First-principles data

* Ca2Pd2Ge [Fdd2, No. 43]: r²SCAN density 5.67 g/cm³, energy above competing phases -17 meV/atom, cohesive energy 4.07 eV/atom, states at Fermi level 0.23 per eV per atom
* MnFe3Si4 [R3, No. 146]: r²SCAN density 6.25 g/cm³, energy above competing phases 24 meV/atom, cohesive energy 4.77 eV/atom, states at Fermi level 0.53 per eV per atom
* RhSn2 [I4/mcm]: r²SCAN density 9.56 g/cm³, energy above competing phases 51 meV/atom, cohesive energy 4.34 eV/atom, states at Fermi level 0.39 per eV per atom [lab value: RhSn2 (CoGe2 type): density = 9.39 g/cm³ (low-temperature form)]
* grossite calcium dialuminate: r²SCAN density 2.90 g/cm³, energy above competing phases 3 meV/atom, cohesive energy 6.34 eV/atom [lab value: density = 2.9 g/cm³ (specific gravity)]